Computed values

HISS run on K2NaNbSe4 (I-42m, tetragonal), (100) surface plane, 12.0 Å slab finished: IP = 6.5 eV
HSE06 hybrid DFT run on AcZn2VN4 (I-42m), (100) surface, 5.3 Å film finished: IP = 5.1 eV